Simulation summary

When Be₂Zn₃Se₃Te₂ (No. 160) (at 1 gigapascals) is calculated with r2SCAN+D3(BJ), the calculated energy gap is 1.44 eV.

When Ti₆FeGa₂ (No. 189) is calculated with PBEsol, the volume per atom is 15.4 Å³/atom.